DFT results

trigonal Ge1 N2 Zn1 (space group No. 156), (0001) plane strained biaxially by +0.75% by GGA-PBEsol (remark: doubtful) => shortest bond length from N to its first coordination sphere 1.784 Å
monoclinic N6 Nb5 Ta1 (space group No. 12) by GGA-PBEsol => shortest bond length from N to its first coordination sphere 2.095 Å, maximum first-shell N–neighbour separation r_max 2.291 Å
monoclinic In2 N4 Sc1 Y1 (space group No. 8) by r²SCAN => shortest bond length from N to its first coordination sphere 2.232 Å, maximum first-shell N–neighbour separation r_max 2.403 Å
Al3B4N7 (space group Cm) by r2SCAN+rVV10 => shortest bond length from N to its first coordination sphere 1.418 Å, maximum first-shell N–neighbour separation r_max 1.572 Å
monoclinic C1 N5 Ti6 (space group No. 12) by r²SCAN => shortest bond length from N to its first coordination sphere 2.113 Å, maximum first-shell N–neighbour separation r_max 2.177 Å
monoclinic Hf1 Mo2 N4 W1 (space group No. 10) by GGA-PBE => shortest bond length from N to its first coordination sphere 2.171 Å, maximum first-shell N–neighbour separation r_max 2.255 Å